Computed values

compound; case; theory; remark; result
H-terminated Si(100)-(2×1) (one H per dimer atom); "Hf atom (in Cl3Hf; bonded to 3 Cl, and to Si of the surface) of the adsorbed product of the step Si-H* + HfCl4 → Si-HfCl3* + HCl, adsorbed at an areal density of 0.85/nm²"; r²SCAN+rVV10; the product may have lower forms; "shortest Hf–Cl bond 2.30 Å; length of the longest hafnium–chlorine bond 2.31 Å; Hf–Si bond length to the surface 2.65 Å; height relative to the topmost heavy atom of the surface before adsorption 2.6 Å"
OH-terminated m-ZrO2(-111) (4.5 bridging OH nm⁻²); "Hf atom (in Cl3Hf; bonded to 3 Cl, and to 3 O of the surface) of the adsorbed product of the step O-H* + HfCl4 → O-HfCl3* + HCl, adsorbed at an areal density of 0.75/nm²"; r²SCAN+rVV10; the product may have lower forms; "shortest Hf–Cl bond 2.38 Å; length of the longest hafnium–chlorine bond 2.63 Å; distance from Hf to the nearest surface O atom 2.00 Å; longest Hf–O bond length to the surface 2.13 Å; height relative to the topmost heavy atom of the surface before adsorption 0.8 Å"
F-terminated amorphous Al2O3 (7.2 F nm⁻²); Hf atom (bonded to 4 Cl, and to F and O of the surface) of intact adsorbed HfCl4, adsorbed at an areal density of 0.90/nm²; r²SCAN+rVV10; "one small patch, and a learned potential made the glass; the surface is metastable, as it has a lower form; at best metastable, as a reacted form is lower"; "shortest Hf–Cl bond 2.32 Å; length of the longest hafnium–chlorine bond 2.45 Å; Hf–F bond length to the surface 2.20 Å; Hf–O bond length to the surface 2.33 Å; height relative to the topmost heavy atom of the surface before adsorption 0.1 Å"
monoclinic HfO2(-111) hydroxylated to 2.3 bridged and 2.3 terminal OH groups/nm²; "Hf atom (in Cl2Hf; bonded to 2 Cl, and to 2 O of the surface) of the adsorbed product of the step O-H* + O-HfCl3* → (O)2HfCl2* + HCl (earlier: HfCl4 binds at O-H and loses Cl as HCl), adsorbed at an areal density of 0.76/nm²"; r²SCAN+rVV10; the product may have lower forms; "shortest Hf–Cl bond 2.35 Å; length of the longest hafnium–chlorine bond 2.39 Å; distance from Hf to the nearest surface O atom 1.87 Å; longest Hf–O bond length to the surface 1.92 Å; height relative to the topmost heavy atom of the surface before adsorption 0.9 Å"